Simulation summary

[transition-state theory on ωB97M-V//r2SCAN+rVV10] methylated amorphous SiO2 (a model of SiOCH), with 2.8 Si-CH3 and 1.4 OH per nm², reaction O-H* + acetone → O-(acetone·H)*, 1.45 nm² cell, gas at 10 Pa (remark: r2SCAN+rVV10 missed its lab check on sticking probabilities; one patch of a glass that a learned potential made; the slab may have a lower form): Arrhenius activation energy of the reaction from the adsorbed state (250 °C) = 1.92 eV, log10 of the rate constant of the reaction from the adsorbed state in s⁻¹ (250 °C) = -6.4, log10 of the reverse rate constant in s⁻¹ (250 °C) = -0.9, log10 of the forward rate per site in s⁻¹, ignoring the reverse reaction (250 °C) = -11.7
[transition-state theory on optB88-vdW//r2SCAN+rVV10] clean (0001) surface of ruthenium, reaction HfCpCl3 → Hf(C5H5)Cl2* + Cl* (HfCpCl3 = trichloro(cyclopentadienyl)hafnium) at a full inhibitor layer of bis(dimethylamino)dimethylsilane (bound by SiMe2(NMe2)2 → SiC6H17N2* + ½ H2; 1.9 per nm²), less one molecule per cell,, 1.57 nm² periodic slab, gas held at 10 Pa (remark: not checked against measurements; with estimated vibrations): Arrhenius activation energy of the reaction from the adsorbed state (250 °C) = 0.19 eV, log10 of the rate constant of the reaction from the adsorbed state in s⁻¹ (250 °C) = 11.3, log10 of the reverse rate constant in s⁻¹ (250 °C) = 10.1, log10 of the forward rate per site in s⁻¹, ignoring the reverse reaction (250 °C) = 4.1
[transition-state theory on optB88-vdW//r2SCAN+rVV10] clean (111) surface of copper, reaction C6H4N3* + H2O → benzotriazole + OH* at a full inhibitor layer of benzotriazole (bound by benzotriazole → C6H4N3* + ½ H2; 4.7 per nm²), 1.48 nm² periodic slab, gas held at 10 Pa (remark: r2SCAN+rVV10 missed its lab check on layers' densities and losses; includes a rearrangement of the surface): Arrhenius activation energy of the reaction from the adsorbed state (250 °C) = 0.02 eV, log10 of the rate constant of the reaction from the adsorbed state in s⁻¹ (250 °C) = 13.0
[transition-state theory on r2SCAN+rVV10] clean (110) surface of tungsten, reaction [C4H3N]H* + HfCp(NMe2)3 → [C4H3N]Hf(C5H5)(NMe2)2* + HNMe2 (HfCp(NMe2)3 = (cyclopentadienyl)tris(dimethylamido)hafnium) at a full inhibitor layer of pyrrole (bound by pyrrole → C4H4N* + ½ H2; 4.7 per nm²), 1.48 nm² periodic slab, gas held at 10 Pa (remark: not checked against measurements; an unconfirmed saddle; with estimated vibrations): Arrhenius activation energy of the reaction from the adsorbed state (250 °C) = 1.43 eV, log10 of the prefactor of the reaction from the adsorbed state in s⁻¹ (250 °C) = 8.2, log10 of the rate constant of the reaction from the adsorbed state in s⁻¹ (250 °C) = -5.6, log10 of the reverse rate constant in s⁻¹ (250 °C) = 10.0, log10 of the reaction probability per collision (250 °C) = -15.6
[transition-state theory on ωB97M-V//r2SCAN+rVV10] beta-Si₃N₄ (0001) with 6.0 OH and 6.0 NH groups per nm², reaction O-H* + Hf(NMe2)4 → O-Hf(NMe2)3* + HNMe2 (Hf(NMe2)4 = tetrakis(dimethylamido)hafnium) at a full inhibitor layer of (dimethylamino)trimethylsilane (bound by SiMe3(NMe2) + H* → SiC3H9* + C2H7N; 2.0 per nm²), 1.50 nm² periodic slab, gas held at 10 Pa (remark: not checked against measurements; from a constrained structure, not a true saddle; the slab has a lower form; with estimated vibrations): Arrhenius activation energy of the reaction from the adsorbed state (250 °C) = 0.99 eV, log10 of the rate constant of the reaction from the adsorbed state in s⁻¹ (250 °C) = 2.9, log10 of the reverse rate constant in s⁻¹ (250 °C) = 9.8, log10 of the reaction probability per collision (250 °C) = -11.4
[transition-state theory on rev-vdW-DF2//r2SCAN+rVV10] amorphous Al2O3 with 7.2 OH per nm², reaction O-H* + WCl5 → O-WCl4* + HCl at a full inhibitor layer of (dimethylamino)trimethylsilane (bound by SiMe3(NMe2) + H* → SiC3H9* + C2H7N; 2.7 per nm²), less one molecule per cell,, 1.11 nm² cell, gas at 10 Pa (remark: not checked against measurements; an unconfirmed saddle; one patch of a glass that a learned potential made; the slab has a lower form; with estimated vibrations): Arrhenius activation energy of the reaction from the adsorbed state (400 °C) = 0.14 eV, log10 of the rate constant of the reaction from the adsorbed state in s⁻¹ (400 °C) = 12.8, log10 of the reverse rate constant in s⁻¹ (400 °C) = 9.4, log10 of the reaction probability per collision (400 °C) = 0.0
[transition-state theory on r2SCAN+rVV10] amorphous HfO2 with 6.7 OH per nm², reaction Ru(chd)(CO)3 → Ru(chd)(CO)2* + CO (Ru(chd)(CO)3 = tricarbonyl(1,3-cyclohexadiene)ruthenium), 1.19 nm² cell, gas at 10 Pa (remark: this method missed its lab check on sticking probabilities; one patch of a glass that a learned potential made): Arrhenius activation energy of the reaction from the adsorbed state (250 °C) = 1.42 eV, log10 of the prefactor of the reaction from the adsorbed state in s⁻¹ (250 °C) = 12.8, log10 of the rate constant of the reaction from the adsorbed state in s⁻¹ (250 °C) = -0.9, log10 of the reverse rate constant in s⁻¹ (250 °C) = 10.4, log10 of the reaction probability per collision (250 °C) = -9.7
[transition-state theory on r2SCAN+rVV10] TiN(111), with a full layer of O in the places of the next N, and H on one O in three, carrying the product of O-H* + MoO2Cl2 → O-MoO2Cl* + HCl, reaction MoO2Cl* + H2 → MoHO2* + HCl, 0.93 nm² periodic slab, gas held at 10 Pa (remark: not checked against measurements; a structure isn't fully relaxed; includes a surface proton's move; with estimated vibrations): Arrhenius activation energy of the reaction from the adsorbed state (250 °C) = 1.70 eV, log10 of the prefactor of the reaction from the adsorbed state in s⁻¹ (250 °C) = 11.8, log10 of the rate constant of the reaction from the adsorbed state in s⁻¹ (250 °C) = -4.5